| Compound | System | Method | Remark | Result |
|---|---|---|---|---|
| a-HfO2 slab with 6.7 surface OH per nm² | trichloro(cyclopentadienyl)hafnium adsorbed on a full inhibitor layer of butanethiol (bound by BuSH + OH* → C4H9S* + H2O; 3.3 per nm²), surface cell area 1.19 nm², p = 10 Pa | transition-state theory on ωB97M-V//r2SCAN+rVV10 | not checked against measurements; one patch of a glass that a learned potential made; with estimated vibrations | log10(equilibrium coverage) of the molecularly adsorbed species at 250 °C, as a fraction of sites and with reactions neglected -0.1 |
| amorphous SiO2 with 4.1 OH per nm² | reaction O-[C3H9Si]* + Co(iPr-amd)2 → O-Co(iPr-amd)* + [C3H9Si]iPr-amd (Co(iPr-amd)2 = bis(N,N'-diisopropylacetamidinato)cobalt) at a full inhibitor layer of (dimethylamino)trimethylsilane (bound by SiMe3(NMe2) + H* → SiC3H9* + C2H7N; 2.8 per nm²), 1.45 nm² cell | optB88-vdW//r2SCAN+rVV10 | not checked against measurements; a higher saddle may lie on the way; from a constrained structure, not a true saddle; one patch of a glass that a learned potential made; the slab has a lower form | transition-state energy relative to the separated reactants 1.78 eV; activation barrier from the adsorbed state 2.95 eV |
| non-crystalline Al2O3 with an areal fluorine density of 7.2 atoms nm⁻² | reaction F* + Hf(MeCp)2Me(OMe) → Me* + Hf(MeCp)2F(OMe) (Hf(MeCp)2Me(OMe) = methoxo(methyl)bis(methylcyclopentadienyl)hafnium), 2.22 nm² of surface per supercell | optB88-vdW//r2SCAN+rVV10 | not checked against measurements; one patch of a glass that a learned potential made; other bonds change too; the slab has a lower form | reaction energy from the separated reactants to the separated products -0.06 eV; energy required to desorb the gaseous product 1.38 eV |
| bare TiN(100) surface | reaction RuO4 → RuO3* + O* at a full inhibitor layer of 1-hexyne (bound by BuCCH → C6H9* + ½ H2; 5.6 per nm²), surface cell area 1.78 nm², p = 10 Pa | transition-state theory on optB88-vdW//r2SCAN+rVV10 | not checked against measurements; a surface atom is drawn up, over an unknown barrier; from a constrained structure, not a true saddle; its electronic state is in doubt; other bonds change too; the adsorbed precursor is ionized, so this holds only at about one per cell; the inhibitors move aside, over an unknown barrier; the top may be a constrained point on the way into the layer; the top of the way in, as none of the reaction's own was located; with estimated vibrations | log10 of the net turnover frequency in s⁻¹ at 150 °C, neglecting competing reactions 4.3; log10 of the net turnover frequency in s⁻¹ at 250 °C, neglecting competing reactions 4.0; log10 of the net turnover frequency in s⁻¹ at 350 °C, neglecting competing reactions 3.7 |
| bare NiAl(110) surface | reaction MoO2Cl2 → MoO2Cl* + Cl* at a full inhibitor layer of aniline (bound by aniline → C6H6N* + ½ H2; 4.3 per nm²), 0.92 nm² of surface per supercell | r2SCAN+rVV10 | not checked against measurements; other bonds change too; the inhibitors move aside, over an unknown barrier | reaction energy to the adsorbed products, relative to the separated reactants -0.63 eV |
| native oxide of Co metal (wurtzite CoO(0001) model, 5.7 bridging OH groups per nm²) | MoCl5 adsorbed on a full inhibitor layer of 3-hexyne (bound by hexyne + H* → C6H11*; 2.8 per nm²), 1.40 nm² of surface per supercell | HSE06-D3(BJ)//r2SCAN+rVV10 | not checked against measurements; its electronic state is in doubt; the adsorbed precursor is ionized, so this holds only at about one per cell | energy change on adsorption of the intact molecule (negative if bound) -0.60 eV |
| pristine Ru(0001) | reaction [C5H14NSi]* + HfCp2Me2 → Me* + [C5H14NSi]Hf(C5H5)2Me* (HfCp2Me2 = bis(cyclopentadienyl)dimethylhafnium) at a full inhibitor layer of (dimethylamino)trimethylsilane (bound by SiMe3(NMe2) → SiC5H14N* + ½ H2; 1.9 per nm²), 1.57 nm² of surface per supercell | optB88-vdW//r2SCAN+rVV10 | not checked against measurements; from a constrained structure, not a true saddle | transition-state energy relative to the separated reactants 0.48 eV; activation barrier from the adsorbed state 1.24 eV |
| W(110), with half a layer of O in threefold hollows (2×1) | reaction C3H9Si* → CH3* + C2H6Si* at a full inhibitor layer of (dimethylamino)trimethylsilane (bound by SiMe3(NMe2) → SiC3H9* + C2H6N*; 1.2 per nm²), 1.70 nm² cell | RPBE//r2SCAN+rVV10 | r2SCAN+rVV10 missed its lab check on layers' densities and losses; the products may lie far above their lowest places | ΔE_rxn (adsorbed products) 0.92 eV |
| bare Cu(111) | reaction C6H9* + H2 → BuCCH + H* at a full inhibitor layer of 1-hexyne (bound by BuCCH → C6H9* + ½ H2; 6.1 per nm²), 1.48 nm² cell, gas at 10 Pa | transition-state theory on optB88-vdW//r2SCAN+rVV10 | r2SCAN+rVV10 missed its lab check on layers' densities and losses; a higher saddle may lie on the way; a lower path may exist | log10 of the net turnover frequency in s⁻¹ at 150 °C, neglecting competing reactions -13.3; log10 of the net turnover frequency in s⁻¹ at 250 °C, neglecting competing reactions -10.2; log10 of the net turnover frequency in s⁻¹ at 350 °C, neglecting competing reactions -8.1; log10 of the net turnover frequency in s⁻¹ at 450 °C, neglecting competing reactions -6.5 |
| bare Mo(110) | tricarbonyl(cycloheptatriene)molybdenum adsorbed on a full inhibitor layer of acetic acid (bound by AcOH → C2H3O* + O* + ½ H2; 3.9 per nm²), less one molecule per cell,, 1.54 nm² cell | transition-state theory on optB88-vdW//r2SCAN+rVV10 | not checked against measurements; with estimated vibrations | Arrhenius activation energy Ea,des for desorption of the intact molecule, T = 250 °C 1.57 eV; log10 k_des (k_des in s⁻¹) for desorption of the intact molecule at 150 °C 2.6; log10 k_des (k_des in s⁻¹) for desorption of the intact molecule at 250 °C 6.2; log10 k_des (k_des in s⁻¹) for desorption of the intact molecule at 350 °C 8.6 |
| Si(100)-(2×1), with one H on each dimer atom, carrying the product of Si-H* + Ru(cymene)(chd) → Si-Ru(cymene)(chd·H)* | H2 adsorbed, 1.18 nm² of surface per supercell | r2SCAN+rVV10 | not checked against measurements; the precursor's own reaction is doubtful | energy change on adsorption of the intact molecule (negative if bound) -0.06 eV |
| Si0.5Ge0.5(100):OH,H with OH on Si and H on Ge in each dimer, alternating sides along the row | reaction O-H* + MoF6 → O-MoF5* + HF, surface cell area 1.22 nm², p = 10 Pa | transition-state theory on optB88-vdW//r2SCAN+rVV10 | r2SCAN+rVV10 missed its lab check on sticking probabilities; an electron probably moves on adsorption; one random arrangement of the alloy | log10 of the net turnover frequency in s⁻¹ at 150 °C, neglecting competing reactions 4.1; log10 of the net turnover frequency in s⁻¹ at 250 °C, neglecting competing reactions 4.0; log10 of the net turnover frequency in s⁻¹ at 350 °C, neglecting competing reactions 3.5; log10 of the net turnover frequency in s⁻¹ at 450 °C, neglecting competing reactions 3.0 |
| pristine Co(0001) | reaction HfCp2Cl2 → C10H9Cl2Hf* + H* (by C-H scission; HfCp2Cl2 = dichlorobis(cyclopentadienyl)hafnium), surface cell area 0.84 nm², p = 10 Pa | transition-state theory on r2SCAN+rVV10 | this method missed its lab check on sticking probabilities; with estimated vibrations | decadic logarithm of the reverse reaction rate constant, k in s⁻¹, at 250 °C 2.8; base-10 logarithm of the reactive sticking coefficient, 250 °C 0.0 |
| disordered RuO2 on Ru(0001) with an OH density of 3.8 nm⁻² (ruthenium native-oxide model) | reaction Hf(NMe2)4 → C8H23HfN4* + H* (by C-H scission; Hf(NMe2)4 = tetrakis(dimethylamido)hafnium) at a full inhibitor layer of butanethiol (bound by BuSH + OH* → C4H9S* + H2O; 3.8 per nm²), less one molecule per cell,, 1.57 nm² of surface per supercell | optB88-vdW//r2SCAN+rVV10 | not checked against measurements; its electronic state is in doubt; one patch of a glass that a learned potential made; the reference layer relaxed to a lower form | reaction energy to the adsorbed products, relative to the separated reactants -0.55 eV |
| bare CoSi2(111), ending in a Si-Co-Si trilayer | reaction RuO4 → RuO3* + O* (with further changes of bonds), 1.10 nm² cell, gas at 10 Pa | transition-state theory on optB88-vdW//r2SCAN+rVV10 | r2SCAN+rVV10 missed its lab check on sticking probabilities; a higher saddle may lie on the way; a structure isn't fully relaxed; other bonds change too | log10 of the net turnover frequency in s⁻¹ at 150 °C, neglecting competing reactions 4.3; log10 of the net turnover frequency in s⁻¹ at 250 °C, neglecting competing reactions 4.3; log10 of the net turnover frequency in s⁻¹ at 350 °C, neglecting competing reactions 4.2; log10 of the net turnover frequency in s⁻¹ at 450 °C, neglecting competing reactions 4.2 |
| bare TiC(100) surface | reaction Ru(EtCp)2 → C14H17Ru* + H* (by C-H scission; Ru(EtCp)2 = bis(ethylcyclopentadienyl)ruthenium), 1.21 nm² of surface per supercell | r2SCAN+rVV10 | this method missed its lab check on barriers; crowded by its periodic images | activation barrier from the adsorbed state 0.97 eV; transition-state energy relative to the separated reactants -0.02 eV |
| β-Si3N4(0001) with 6.0 OH and 6.0 NH per nm², carrying the product of Ru(chd)(CO)3 → Ru(chd)(CO)2* + CO | H2 adsorbed, 1.50 nm² of surface per supercell | transition-state theory on rev-vdW-DF2//r2SCAN+rVV10 | not checked against measurements; the reference surface relaxed to a lower form; the slab has a lower form | log10 k_des (k_des in s⁻¹) for desorption of the intact molecule at 350 °C 13.1; log10 k_des (k_des in s⁻¹) for desorption of the intact molecule at 450 °C 13.0 |
| model native oxide of Mo: a-MoO3, 4.1 OH nm⁻² | reaction O-H* + RuCp2 → O-Ru(C5H5)* + CpH (RuCp2 = bis(cyclopentadienyl)ruthenium), 1.46 nm² of surface per supercell | r2SCAN+rVV10 | this method missed its lab check on barriers; a structure isn't fully relaxed; an electron probably moves on adsorption; from a constrained structure, not a true saddle; its electronic state is in doubt; one patch of a glass that a learned potential made; the adsorbed molecule is an ion | activation barrier from the adsorbed state 2.19 eV |
| bare Cu(111) versus β-Si3N4(0001) with 6.0 Si-H and 6.0 NH per nm² | initial uptake of (cyclopentadienyl)tris(dimethylamido)hafnium with no inhibitor, precursor gas at 10 Pa | transition-state theory on r2SCAN+rVV10 (no better than guessing on published processes) | this method missed its lab check on sticking probabilities; first steps on ideal surfaces, not a film's selectivity; this approach missed its lab check on selectivity; uptake on Cu(111) may be too high | log10 of the uptake rate on Cu(111) over that on H-terminated Si3N4 at 150 °C 20.7; log10 of the uptake rate on Cu(111) over that on H-terminated Si3N4 at 250 °C 18.4; log10 of the uptake rate on Cu(111) over that on H-terminated Si3N4 at 350 °C 16.3 |
| pristine Ir(111) | MoO2Cl2 adsorbed on a full inhibitor layer of (dimethylamino)trimethylsilane (bound by SiMe3(NMe2) → SiC5H14N* + ½ H2; 1.9 per nm²), surface cell area 1.59 nm², p = 10 Pa | transition-state theory on optB88-vdW//r2SCAN+rVV10 | not checked against measurements; with estimated vibrations | log10(equilibrium coverage) of the molecularly adsorbed species at 400 °C, as a fraction of sites and with reactions neglected -8.3 |
| hydroxylated monoclinic ZrO2 (-111) surface with a bridging OH density of 4.5 nm⁻² | reaction O-H* + Ru(EtCp)(dmpd) → O-Ru(dmpd)* + EtCpH (Ru(EtCp)(dmpd) = (2,4-dimethylpentadienyl)(ethylcyclopentadienyl)ruthenium), 1.33 nm² of surface per supercell | ωB97M-V//r2SCAN+rVV10 | not checked against measurements | reaction energy to the adsorbed products, relative to the separated reactants 0.45 eV; reaction energy from the separated reactants to the separated products 1.95 eV; energy required to desorb the gaseous product 1.51 eV |